the third transition state in the aqueous cleavage of the Si-Si bond of SiH(OH)2-SiH3 (a cluster model of silicon) by HF with H3O⁺ (3 further explicit waters, etchant at 1 mol/L, its parts already together, associative path; at this point: 3 H transfers) was studied in B3LYP-D4/C-PCM, where its Si-Si distance (bond to the leaving group) equals 4.159 Å and its magnitude of the imaginary frequency equals 477 cm-1. Within B3LYP-D4/C-PCM, the second intermediate in the aqueous cleavage of the Si-Si bond of Si(OH)3-Si(SiH3)3 (a cluster model of silicon) by water (3 further explicit waters, in pure water, associative path; at this point: with the bond broken and a new group on the center) is found to have a Si-Si distance (bond to the leaving group) of 4.308 Å. the third transition state in the aqueous cleavage of the Si-Si bond of SiH(OSiH3)2-SiH3 (a cluster model of silicon's native oxide) by water (helped by NH3) (3 further explicit waters, etchant at 1 mol/L, associative path; at this point: H transfer) was studied in B3LYP-D4/C-PCM, where its Si-Si distance (bond to the leaving group) equals 4.091 Å and its magnitude of the imaginary frequency equals 727 cm-1. TS2 for aqueous cleavage of the Si-Si bond of Si(OH)3-SiH2F (silicon cluster model) by HF (3 further explicit waters, etchant at 1 mol/L, associative path; at this point: Si-Si breaks) was studied in B3LYP-D4/C-PCM, where its Si-Si distance (bond to the leaving group) equals 3.143 Å and its magnitude of the imaginary frequency equals 122 cm-1.